Calculations on a N substitutional on O paired with a N substitutional on O (N_O–N_O) in α-quartz GeO2 [No. 152] (+1 charge state, S = 1/2, symmetry close to C1) with PBEsol on HSE06 geometries yield a total spin-up minus spin-down population of the Ge atoms of 0.03 electrons, a total spin-up minus spin-down population of the N atoms of 0.89 electrons and a total spin-up minus spin-down population of the O atoms of 0.08 electrons.

Calculations on a Sn substitutional on Ge paired with a Si monovacancy (Sn_Ge–V_Si) in zinc-blende SiGe (chemically ordered alloy, defect charge -1, total spin 1/2, approximate point group Cs) with HSE (remark: sensitive to the k-mesh) yield a total spin-up minus spin-down population of the Ge atoms of 0.58 electrons, a total spin-up minus spin-down population of the Si atoms of 0.42 electrons and a total spin-up minus spin-down population of the Sn atoms of -0.01 electrons.